Calculated properties

baddeleyite (zirconium oxide), silver-on-zirconium substitution, net spin moment: 1 μB for charge +2, 0 μB for charge +1, metastable defect configuration for charge +1
functional: HSE06
remark: the same atoms are lower as another defect; the host also self-traps holes; from an extrapolated curve; such barriers missed their lab check, and real ones can be far lower
activation barrier for capture of a hole at charge +1, Marcus model: 0.12 eV

elemental silicon-I, arsenic–silicon complex (As_Si–Si_i), total spin moment of 1 μB in the 0 charge state and 0 μB in the -1 charge state
functional: DD-r²SCAN
remark: it has rearranged away from the named sites; other motions may carry the capture; one vibration describes it poorly; such barriers missed their lab check, and real ones can be far lower
nonradiative electron capture barrier in the Marcus approximation, charge state 0 before capture: 0.14 eV
activation barrier for capture of a hole at charge -1, Marcus model: 0.85 eV

4H-carborundum [#186], sulfur–vacancy complex (S_C–V_C), on a hexagonal C lattice site and a quasi-cubic C lattice site, respectively, total spin moment 1 μB in the +3 charge state and 0 μB in the +2 charge state
functional: r²SCAN
remark: the pair isn't bound at some charges; such barriers missed their lab check, and real ones can be far lower
nonradiative electron capture barrier in the Marcus approximation, charge state +3 before capture: 1.54 eV
classical barrier for hole capture at charge state +2 (configuration-coordinate diagram): 0.04 eV
activation barrier for capture of a hole at charge +2, Marcus model: 0.04 eV

wurtzite aluminium nitride [#186], hafnium–vacancy complex (Hf_Al–V_N), total spin moment of 0 μB in the +2 charge state and 1 μB in the +1 charge state
functional: HISS
remark: the pair isn't bound at some charges; such barriers missed their lab check, and real ones can be far lower
nonradiative electron capture barrier in the Marcus approximation, charge state +2 before capture: 2.02 eV
classical barrier for hole capture at charge state +1 (configuration-coordinate diagram): 2.35 eV
activation barrier for capture of a hole at charge +1, Marcus model: 2.06 eV